Simulation summary

| Compound | Space group | System | Functional | Total energy per atom referenced to zero strain [meV atom⁻¹] | Average in-plane stress (tensile positive) [GPa] |
|---|---|---|---|---|---|
| 4H-Ge | P63/mmc | -4.5% biaxial strain in the (0001) plane, other dimensions held | GFN1-xTB (tight binding) | 59.14 | -9.628 |